DFT results

1. Cu2ZnSiO4 (010) surface (C2/m), 7.0 Å thin film: DFT-r2SCAN E_surf 0.9 J/m²
2. EuPtGe (001) surface (P2_13), 6.5 Å thin film: DFT-r2SCAN E_surf 1.2 J/m²
3. MgZrPd2 (P4/mmm), (110) surface, 6.8 Å film: DFT-HSE06 (remark: doubtful: it includes the strain energy of another functional's geometry) E_surf 1.2 J/m²
4. K2HSBr (010) surface (P2_1/m), 9.6 Å thin film: MACE-MPA-0 (machine-learned potential) E_surf 0.2 J/m²